Computed values

[DFT-r2SCAN] non-crystalline In–Ga–Zn oxide with [In]:[Ga]:[Zn] = 10:1:1, O atom (bonded to 2 In and 1 Zn; to 3 In and 1 Zn without the defect; 3.50 Å from the defect) at an O vacancy (charge +2; the missing O was bonded to 2 In and 2 Zn; nearest metals Zn at 2.2 Å, In at 2.3 Å, In at 2.5 Å, Zn at 2.5 Å and In at 3.4 Å) (remark: such values missed their lab check; a learned potential made the glass): ¹⁷O quadrupole coupling C_Q (eQV_zz/h) = 4.04 MHz, η (EFG) = 0.10
[BEEF-vdW on rev-vdW-DF2 geometries] bare β-Ga2O3(010), ordered monolayer of the phosphonic acid C4H11O3P (R-PO(OH)2 → RPO3H* + H*, R = butyl, H* on a surface anion), 1.46 molecules per nm², 1 per cell (remark: not checked against measurements; the uncoated surface has a lower, rebuilt form; protons moved, so the layer isn't quite the equation's product): grafting energy per molecule from the vapour onto the ungrafted surface (favourable when negative) = -3.97 eV
[DFT-r2SCAN] amorphous In-Ga-Zn oxide (In:Ga:Zn = 4:1:1), In atom (bonded to 6 O; 2.35 Å from the defect) at interstitial H (charge +1; as a hydroxyl; nearest metals In at 2.4 Å, In at 2.6 Å, In at 2.7 Å, Ga at 2.8 Å and Ga at 2.8 Å) (remark: such values missed their lab check, which had only other elements; a learned potential made the glass; includes a lasting rearrangement of the glass): indium-115 quadrupolar coupling C_Q = -205 MHz, η (EFG) = 0.22
[optB88-vdW//rev-vdW-DF2] OH adsorbed on Al/Cu-terminated θ-CuAl2(101) (remark: the same calculation in rev-vdW-DF2 missed its lab check): reaction energy of formation from gaseous H₂O and gaseous H₂ = -1.27 eV